Simulation summary

## pristine monoclinic HfO2(001), surface Hf atom (bonded to 5 O, and to 2 Cl of the adsorbate; 0.7 Å below the adsorbate-free surface's top heavy atom) beside reacted TiCl4 (split into Cl3Ti (on Hf and O) and Cl (on Hf)), areal coverage of 0.95 per square nanometer
PBEsol ΔSCF on r2SCAN+rVV10 geometries results
remark: its lab check passed, but had no case like this; the surface is metastable, as it has a lower form; its calibration, in a metal, may not carry over; other products may be lower; less sure for a transition metal in a compound
core-level Hf 4f7/2 binding energy (from the vacuum level of the adsorbate-free surface, calibrated to one measured line): 21.84 eV